trigonal TiMn2O6 (P-31m), (10-10) surface, slab thickness = 16.5 Å
functional: DFT-r2SCAN
remark: not the ground state
surface energy σ: 2.0 J/m2

Ni5GaBi (P4/mmm), neutral Bi-on-Ni antisite (12-fold site), 28-atom cell, from the pure elements
functional: DFT-PBEsol
E_f: 3.3 eV